First-principles data

* monoclinic Ga₂In₂P₂SbAs (No. 8): PET-OMAD-S+D3(BJ) (machine-learned potential) Hill-averaged shear modulus GH 27.30 GPa, VRH Young's modulus 71.52 GPa, maximum zone-centre vibrational frequency of the computational cell 355.6 cm⁻¹, alloy formation enthalpy from the Cm parent compounds InGaPSb and InGaPAs 29.37 meV/atom, Poisson's ratio (Hill) 0.310, Vickers hardness HV from an empirical formula 4.123 GPa